{"formula": "wurtzite beryllium monoxide", "case": "C_Be, μi = μi(pure element) for every species", "xc": "HSE06 hybrid DFT", "remark": "not checked against measurements", "ΔHf (EF = E_VBM + Eg/2) [eV]": 9.78, "energetically most favorable charge state, Fermi level halfway between VBM and CBM [e]": 2, "ΔEf(q = +2) with the Fermi energy at the VBM [eV]": 0.21, "ΔEf(q = 0) with the Fermi energy at the VBM [eV]": 10.17, "ΔEf(q = -2) with the Fermi energy at the VBM [eV]": 21.92, "ΔEf(q = -3) with the Fermi energy at the VBM [eV]": 29.05}
{"formula": "the gas-phase addition MoO2Br2 + HI → MoO(OH)Br2I", "xc": "transition-state theory with Eckart tunneling on CCSD(T)//ωB97X-D3(BJ)", "remark": "not checked against measurements; part of the path wasn't followed, so the barrier may be higher; may be far slower at low pressure; its basis overbinds saddles with such heavy atoms, so the barrier is probably too low", "log₁₀ of the rate coefficient in cm³ molecule⁻¹ s⁻¹ at 100 °C in the high-pressure limit": -23.0, "log₁₀ of the rate coefficient in cm³ molecule⁻¹ s⁻¹ at 200 °C in the high-pressure limit": -21.1, "log₁₀ of the rate coefficient in cm³ molecule⁻¹ s⁻¹ at 300 °C in the high-pressure limit": -19.8, "log₁₀ of the rate coefficient in cm³ molecule⁻¹ s⁻¹ at 400 °C in the high-pressure limit": -18.9}
{"formula": "polar orthorhombic (Pca21) Hf0.5Zr0.5O2 with La on 6.25% of the cation sites and compensating vacancies on 1.56% of the O sites", "case": "clamped to the polar phase's (111) plane at +1% biaxial strain, in its own lowest orientation, one quasi-random Hf15Zr15La2O63 cell", "xc": "r2SCAN meta-GGA", "remark": "not checked against measurements", "ΔE relative to the polar Pca2_1 film [meV per formula unit]": 0.0}
{"formula": "m-hafnium(IV) oxide", "case": "Rh_Hf, total magnetic moment 1 μB for q = -2 and 0 μB for q = -3, metastable configuration at q = -3", "xc": "r2SCAN meta-GGA", "remark": "a lower electronic state was found; one vibration describes it poorly; such values missed their lab check", "Huang–Rhys factor on the q = -2 potential energy surface, starting from the q = -3 structure": 86, "effective phonon energy at charge -2, -2/-3 configuration coordinate [meV]": 19, "Huang–Rhys factor on the q = -3 potential energy surface, starting from the q = -2 structure": 55, "effective phonon energy at charge -3, -2/-3 configuration coordinate [meV]": 26}
{"formula": "amorphous SiO2 with 4.1 F per nm²", "case": "reaction F* + aniline → NHPh* + HF, 1.45 nm² cell, gas at 10 Pa", "xc": "transition-state theory on optB88-vdW//r2SCAN+rVV10", "remark": "not checked against measurements; one patch of a glass that a learned potential made; the slab has a lower form", "Ea for desorption of the gaseous product (Arrhenius, 250 °C) [eV]": 0.28, "log10 k_des (k_des in s⁻¹) for the gaseous product at 250 °C": 12.3}
{"formula": "isolated Cu adatom at an Zn-alloyed A-type step edge on Cu(111) (Zn in alternate edge sites)", "xc": "transition-state theory on r2SCAN+rVV10", "remark": "this method missed its lab check on barriers; the added element's arrangement is assumed", "per-path rate constant for hopping along the foot of the step at 25 °C [s⁻¹]": 4e+06, "per-path rate constant for hopping along the foot of the step at 100 °C [s⁻¹]": 6.3e+07, "per-path rate constant for hopping along the foot of the step at 250 °C [s⁻¹]": 1.5e+09, "per-path rate constant for hopping along the foot of the step at 400 °C [s⁻¹]": 8.6e+09}
{"formula": "tetragonal niobium monoarsenide", "sg": "I4_1md", "case": "suspended 0.61 nm diameter [110]-oriented nanowire, wire stoichiometry Nb4As4, 8 atoms in the 1D unit cell", "xc": "r2SCAN meta-GGA", "broken-bond fraction of the ideal bulk-truncated structure (bulk bonds ≤ 3.16 Å) [%]": 38, "fraction of atoms with CN < CN_bulk in the ideal bulk-truncated structure [%]": 100}
{"formula": "gas-phase DEA pathway from GeCl3(NCO) to the fragment anion NCO⁻ and its neutral counterpart GeCl3", "xc": "r2SCAN-D4//ωB97X-D3(BJ)", "remark": "not checked against measurements", "thermodynamic threshold energy at 0 K [eV]": 0.33}
{"formula": "gaseous GeMeBr3⁺", "case": "doublet, cation of: tribromo(methyl)germane", "xc": "ωB97X-D3(BJ)", "q_Hirshfeld(Ge) [e]": 0.44, "q_Hirshfeld(CH₃) [e]": 0.12, "lowest Br Hirshfeld atomic charge [e]": 0.05, "highest Hirshfeld charge on any Br atom [e]": 0.19, "net Hirshfeld spin population at the Ge site": 0.01, "methyl Hirshfeld spin population": 0.00}
{"formula": "amorphous In-Ga-Zn-O (In:Ga:Zn = 2:2:1)", "case": "Zn atom (neighbours O at 1.88, 1.94, 2.01 and 2.03 Å; nearest metal In at 2.92 Å; 2.66 Å from the defect) at interstitial H (charge +1; as a hydroxyl; nearest metals Ga at 2.3 Å, Ga at 2.4 Å, Ga at 2.6 Å, Zn at 2.7 Å and In at 2.7 Å)", "xc": "r2SCAN meta-GGA", "remark": "not checked against measurements; a learned potential made the glass; without the cell's charged background, about 0.2 eV higher per unit of positive charge; with the core hole its sign may differ", "Zn 1s binding energy shift in the initial-state approximation, relative to the Zn mean in the pristine film [eV]": -0.20, "ΔEB(Zn 1s, initial state) with respect to the same site in the defect-free cell [eV]": 0.26}
{"formula": "NH2 adsorbed on bare W(110)", "case": "coverage 0.88 per nm², reacted: split into NH (on W) and H (on W), 1 N-H bond opened", "xc": "r2SCAN+rVV10", "remark": "this method missed its lab check; other products may be lower", "energy of reactive adsorption from the gas phase, negative for exothermic adsorption [eV]": -4.99}
{"formula": "cubic elemental rhodium", "sg": "Fm-3m", "case": "suspended (100)-oriented film, 0.19 nm in thickness,, 1 monolayer, 300 K, transport along [011]", "xc": "PBEsol on rescaled r2SCAN geometries", "remark": "not checked against measurements", "width-normalized ballistic conductance [G₀/nm]": 6.69, "G_ballistic/A [×10¹⁵ S/m²]": 2.74, "ballistic conductance per unit area normalised by its bulk value": 1.18, "relative conductivity σ/σ_bulk (constant-τ approximation, same τ for both)": 1.12, "majority-spin fraction of the ballistic conductance [%]": 37}
{"formula": "amorphous In-Ga-Zn-O (In:Ga:Zn = 4:2:3)", "case": "O atom (bonded to 2 In and 1 Zn; 3.69 Å from the defect) at interstitial H (charge -1; as a hydroxyl; nearest metals Zn at 2.7 Å, Ga at 2.7 Å, Zn at 2.7 Å, In at 2.8 Å and In at 3.0 Å)", "xc": "HSE06 on r2SCAN geometries", "remark": "such values missed their lab check; a learned potential made the glass; metals trap two of the electrons, and in HSE06 such forms are almost never as stable as charge +1; includes a lasting rearrangement of the glass", "oxygen-17 quadrupolar coupling C_Q [MHz]": 4.79}
{"formula": "OSG network (SiCOH) of composition Si22C22O33H66 with as many CH3 groups as silicon atoms", "case": "reaction Si-O + H2O → Si-OH + H-O of one molecule with one Si-O bond, single typical site: bond length 1.62 Å, Si under attack with 3 O and 1 C neighbors, departing O with 2 Si neighbors and a bond angle of 168°", "xc": "rev-vdW-DF2 on r2SCAN+rVV10 geometries", "remark": "not checked against measurements; the glass is a bond-switching model", "relative energy ΔE of the reactant complex (free gas + empty glass = 0) [eV]": -0.11}
{"formula": "zinc-blende SiGe", "case": "Si_i, an ordered alloy, charge 0, C1 symmetry", "xc": "r2SCAN meta-GGA", "interatomic distance d_Si–Si from the defect Si, averaged over 3 adjacent Si atoms (single-k-point calculation, 64-site supercell) [Å]": 2.363, "total spin moment m_spin [μ_B]": 0}
{"formula": "amorphous InGaZnO4 quenched at 3 K/ps", "case": "O atom (bonded to 2 In, 1 Ga and 1 Zn at 1.86 to 2.42 Å), defect-free quenched configuration #3", "xc": "HSE06 on r2SCAN geometries", "remark": "such values missed their lab check; a learned potential made the glass", "oxygen-17 quadrupolar coupling C_Q [MHz]": 5.46}